[HISS] monoclinic Hg5CdMg4Te10 in C2, #5 (remark: doubtful: it includes the strain energy of another functional's geometry): ΔH_mix relative to Mg2Cd3Te5 (I-4m2) and Mg2Hg3Te5 (I-4m2) = 0.768 meV atom⁻¹
[PBEsol] orthorhombic HgCd5Mg4Te10 in C222, #21: ΔH_mix relative to Mg2Cd3Te5 (I-4m2) and Mg2Hg3Te5 (I-4m2) = 0.945 meV atom⁻¹